DFT results

r²SCAN+rVV10 gives AlCuSrTe3 [P21/m, No. 11] an E_hull of 93 meV atom⁻¹, an E_coh of 3.74 eV/atom, a mass density of 5.67 g/cc and a formation energy per atom including spin-orbit coupling of -0.844 eV/atom.